DFT results

[r²SCAN] AlN (P63mc) with Ga on 2.78% of the Al sites (1.3×10²¹ cm⁻³), periodic array of neutral dopants, at the undoped r2SCAN lattice, no spin-orbit coupling (remark: not checked against measurements): dopant scattering strength for electrons 0.80 eV from the band edge at scattering vector 0.63 Å⁻¹, as rms matrix element times cell volume = 25 eV Å³
[TASK on r2SCAN geometries] MgZnO2:Si (Pmc2₁, No. 26) with Si substituting for 3.12% of the Mg (6.6×10²⁰ cm⁻³), non-SOC calculation, ordered alloy host at its undoped r2SCAN lattice constants, periodic neutral impurity array (remark: not checked against measurements): dopant scattering strength for electrons 0.78 eV from the band edge at scattering vector 0.56 Å⁻¹, as rms matrix element times cell volume = 130 eV Å³
[TASK on r2SCAN geometries] F-43m phase of BAs with Si-for-B substitution at 3.12% of the B positions (doping level 1.1×10²¹ cm⁻³), periodic charge-neutral doping, pristine r2SCAN lattice constants, SOC not included (remark: not checked against measurements): dopant scattering strength for electrons 0.01 eV from the band edge at scattering vector 0.66 Å⁻¹, as rms matrix element times cell volume = 22 eV Å³
[r²SCAN] bulk InAs (F-43m) in which 1.56% of the indium sites are occupied by yttrium (impurity density 2.8×10²⁰ cm⁻³), periodically arranged neutral impurities, cell dimensions from r2SCAN+rVV10 for the undoped crystal, no spin-orbit interaction (remark: not checked against measurements): dopant scattering strength for electrons 1.25 eV from the band edge at scattering vector 0.45 Å⁻¹, as rms matrix element times cell volume = 120 eV Å³
[HSE06 on r2SCAN+rVV10 geometries] Se-substituted 2H-WS2 (P63/mmc, 6.25% of the S sublattice, 2.3×10²¹ dopants/cm³), ordered uncharged dopants in a bulk layered crystal, r2SCAN+rVV10-optimized lattice of the undoped material, spin-orbit effects ignored (remark: not checked against measurements): dopant scattering strength for electrons 0.01 eV from the band edge at scattering vector 1.14 Å⁻¹, as rms matrix element times cell volume = 5 eV Å³
[TASK on r2SCAN geometries] bulk InAs (F-43m) in which 3.12% of the indium sites are occupied by scandium (impurity density 5.6×10²⁰ cm⁻³), periodically arranged neutral impurities, cell dimensions from r2SCAN+rVV10 for the undoped crystal, no spin-orbit interaction (remark: not checked against measurements): dopant scattering strength for electrons 1.27 eV from the band edge at scattering vector 0.90 Å⁻¹, as rms matrix element times cell volume = 110 eV Å³